DFT results

Ga at the As site near the GaAs(110) interface with HfO2 on top, depth 5.2 Å into GaAs from interface 1 (top GaAs(110)/HfO2 interface), bonded to 4 Ga by HISS (remark: one site in one model; one charge is only metastable; its depth differs with its charge; the same calculation in HSE06 missed its lab check) → (+2/+1) charge transition level above the VBM of GaAs -0.01 eV
normal As–As bond plus 2 extra H atoms near the interface of Al2O3 with As-terminated GaAs(001), 1.0 Å deep in GaAs, interface 1, top As-terminated GaAs(001)/Al2O3 interface by DFT-HSE06 (remark: one site in one model; one charge is only metastable; this method missed its lab check) → (+1/0) charge transition level above the VBM of GaAs -0.41 eV